First-principles data

seifertite (SiO2) (Pbcn), at 8 GPa
functional: non-SCC DFTB (tight binding)
H − H(Pa-3): -320.4 meV/atom